{"formula": "Si-I", "case": "substitutional Sn atom paired with an interstitial Ni atom, charge +1, spin 1/2, about Cs symmetry, nucleus: Ni with 5 Si at 2.26 to 2.38 Å and 1 Sn at 2.52 Å, part of the defect and with the most spin", "xc": "r2SCAN on HSE06 geometries", "remark": "transition-metal guests' couplings missed their lab check; sensitive to the k-mesh; much of the isotropic part may be the PAW potential's error; the orbital term is left out, and may be large", "⁶¹Ni isotropic hyperfine coupling constant a_iso [MHz]": 23.4}
{"formula": "C", "sg": "Fd-3m", "case": "Ni on C's site, charge +1, spin 1/2, about C2v symmetry, nucleus: Ni with 4 C at 1.75 to 1.78 Å, part of the defect and with the most spin", "xc": "r2SCAN on HSE06 geometries", "remark": "transition-metal guests' couplings missed their lab check; much of the isotropic part may be the PAW potential's error; the orbital term is left out, and may be large", "⁶¹Ni isotropic hyperfine coupling constant a_iso [MHz]": 12.8}